DFT results

formula; space group; system; theory; result
MgHg2SeTe2; Cm; (010) surface, 9.0 Å film; LAK; theoretical band-gap energy 1.55 eV
trimanganese silicide(1 0 0) surface; Pmmn; 10.2 Å thick layer; r²SCAN; "average DOS within approximately ±0.2 eV of the Fermi level 0.775 states/eV per atom; spin polarization around the Fermi energy -13.67 %; highest spin moment of any atom 3.062 Bohr magnetons"
InPd4Sb3(0 1 0) surface; Imm2; 5.6 Å thick layer; MACE-MPA-0 (machine-learned potential); surface energy γ 0.92 J/m2
Zr3PtCu2Al3; P31m; -; HISS; average DOS within approximately ±0.4 eV of the Fermi level 0.365 states/eV per atom